Simulation summary

r²SCAN run on ordered ZnSn₀.₅Si₀.₅AsP (P1) finished: calculated band gap = 1.32 eV
TASK run on Mg2Hg2SSeTe2 (Cmm2), on the lattice of Cd2Hg2SSeTe2 finished: calculated band gap = 1.31 eV
HSE run on SrZn2F6 (C2/m), -1.2% biaxial strain in the (001) plane finished: calculated band gap = 6.97 eV
GGA-PBEsol run on Al5B2P2N5 (R3m) finished: calculated band gap = 0.00 eV
r²SCAN run on BiLiSr (P4/nmm) finished: calculated band gap = 1.02 eV
r²SCAN run on MoW2AlN4 (P3m1) finished: calculated band gap = 0.00 eV
HLE16 run on ordered Mg₀.₅Cd₀.₅O (R-3m) finished: calculated band gap = 2.52 eV
PBE0 run on ordered In₀.₂₅Al₀.₇₅Sb (Pmm2), +1.6% strain along [100], no Poisson relaxation finished: calculated band gap = 2.02 eV
DD-RSH-CAM run on H₆KNaRbRh (P3m1) finished: calculated band gap = 6.36 eV
HSE run on AlB₅N₆ (R3) finished: calculated band gap = 6.57 eV
HSE run on ordered Sn₀.₁₂₅Si₀.₈₇₅ (Pmm2) finished: calculated band gap = 0.85 eV
r²SCAN run on ordered In₀.₇₅Al₀.₂₅As₀.₂₅P₀.₇₅ (Pmm2) finished: calculated band gap = 1.36 eV
HISS+SOC run on InPtRu₂ (I4/mmm) finished: calculated band gap = 0.00 eV
HSE run on AlIrW₆ (Pm-3) finished: calculated band gap = 0.00 eV
HSE run on TaTi2W3 (P4/mmm) finished: calculated band gap = 0.00 eV
HSE run on MgO₆Sr₂Te (C2/m) finished: calculated band gap = 4.58 eV